Calculated properties

We ran r2SCAN + Boltzmann transport with electron-phonon scattering on VRh3 (space group Pm-3m) (remark: this method missed its lab check on Hall coefficients for a constant mean free path) and found that its normal Hall coefficient at 295 K (low field, negative for n-type conduction) is 3.58 ×10⁻¹⁰ m³/C and its Hall mobility limited by electron-phonon scattering at T = 295 K is 35 cm²/Vs.
When (benzene)(1,3-cyclohexadiene)ruthenium adsorbed on amorphous HfO2 with 6.7 OH/nm² (1.19 nm² supercell, gas pressure 10 Pa) is calculated with transition-state theory on r2SCAN+rVV10 (remark: not checked against measurements; one patch of a glass that a learned potential made), the log10(equilibrium coverage) of the molecularly adsorbed species at 250 °C, as a fraction of sites and with reactions neglected is -2.7.
When a surface Cl atom (bonded to Al of the adsorbate; 2.6 Å above the adsorbate-free surface's top heavy atom) beside reacted AlMe3 (split into C2H6AlCl (with Cl from the slab, with no bond to the surface) and CH3 (on Si)) on Cl-terminated Si(100)-(2×1) (one Cl per dimer atom) (0.85 nm⁻² coverage) is calculated with r2SCAN+rVV10 (remark: other products may be lower), the length of the Cl-Al bond to the adsorbed species is 2.12 Å.
When the elementary step Al(C2H5)2* + RuF5* → Al(C2H5)2F* + RuF4* on Al-terminated RuAl(100) is calculated with harmonic transition-state theory on RPBE//rev-vdW-DF2, the log10 of the site-normalized backward rate constant in s⁻¹ at unit coverages, 300 °C is -10.4.
When TiO2:Al (rutile, 2 Al_Ti + 1 V_O in 16 f.u.) (most stable candidate in the search, +2% biaxially strained (101) layer with P1 symmetry) is calculated with PBEsol (remark: not checked against measurements; the rutile cell can't hold a distortion that may lower it; for one orientation of the dopants), the E(strained) − E(stress-free) is 22.5 meV per formula unit and the average biaxial stress (+ tensile, − compressive) is 5.6 GPa.
When the surface reaction SiH4* + F* ⟶ SiH3* + HF* on the W(110) slab is calculated with harmonic transition-state theory on r2SCAN+rVV10//rev-vdW-DF2 (remark: the same calculation in rev-vdW-DF2 missed its lab check on barriers; probably too high; only an estimate, as no saddle converged), the log10 of the forward reaction rate per site in s⁻¹ at unit coverages and 200 °C is -1.2, the log10 of the forward reaction rate per site in s⁻¹ at unit coverages and 300 °C is 1.6 and the log10 of the forward reaction rate per site in s⁻¹ at unit coverages and 400 °C is 3.6.
When the RhF + Cl⁻ channel of DEA to gaseous RhFCl is calculated with r2SCAN-D4//ωB97X-D3(BJ) (remark: not checked against measurements; an electronic state is unsure), the 0 K thermochemical limit for the reaction is 0.19 eV.
We ran HSE06 on Mg on Cu's site in Cu2O (space group Pn-3m) (in its lowest form at each charge) (remark: the supercell may bias an open shell's anisotropy; not checked against measurements) and found that its biaxial strain coefficient of the defect formation energy ((001) plane, tensile positive), lowest value over all orientations, charge state 0 is -6 meV/%, its upper bound over defect orientations of the formation energy change per unit tensile biaxial strain in the (001) plane, defect charge 0 is 63 meV/%, its strain sensitivity of the defect formation energy under [110] uniaxial tensile stress, signed minimum over orientations (q = 0) is -9 meV/% and its strain derivative of the defect formation energy for uniaxial stress along [110] (tensile strain positive), charge state 0, maximum over defect orientations is 26 meV/%.
We ran RPBE//rev-vdW-DF2 on cleavage of hydrogen from surface-bound CH3O, with HCHO and H both staying adsorbed, on C54-TiSi2(111) terminated by silicon (remark: not checked against measurements) and found that its reaction energy E_rxn, non-interacting separate adsorbates is 0.58 eV.
When the gas-phase dissociation C4F10 → n-C3F7 + CF3 (parent molecule: decafluorobutane) is calculated with ωB97M-V//ωB97X-D3(BJ) (remark: not checked against measurements), the BDE(0 K) is 3.93 eV.
We ran transition-state theory on r2SCAN+rVV10 (no better than guessing on published processes) on the initial uptake of (1,3-cyclohexadiene)(p-cymene)ruthenium after the inhibitor aniline (100 Pa; a full layer wherever it stays) on uncovered Ru(0001) compared with a SiOCH surrogate, methylated amorphous SiO2 carrying 2.8 Si-bound CH3 and 1.4 OH per nm² (precursor supplied at 10 Pa) (remark: this method missed its lab check on sticking probabilities; first steps on ideal surfaces, not a film's selectivity; one patch of a glass that a learned potential made; the limits are for a further step that takes 1 s or no time; the slab may have a lower form; this approach missed its lab check on selectivity; uptake on Ru(0001) may be too high; uptake on SiOCH is rough) and found that its lower bound on log10 of the ratio of uptake rates, Ru(0001) to SiOCH, at 150 °C is 7.1, its lower bound on log10 of the ratio of uptake rates, Ru(0001) to SiOCH, at 250 °C is 5.8, its lower bound on log10 of the ratio of uptake rates, Ru(0001) to SiOCH, at 350 °C is 5.0, its upper estimate of log10 of the uptake rate on Ru(0001) relative to SiOCH at 150 °C is 12.4, its upper estimate of log10 of the uptake rate on Ru(0001) relative to SiOCH at 250 °C is 12.6 and its upper estimate of log10 of the uptake rate on Ru(0001) relative to SiOCH at 350 °C is 12.8.
When the gas-phase DEA channel ZrCl3(NC4H8) + e⁻ → ZrCl3 + NC4H8⁻ (ligand: pyrrolidino) is calculated with PBE0-D3(BJ)//ωB97X-D3(BJ) (remark: not checked against measurements), the 0 K thermochemical limit for the reaction is 3.31 eV.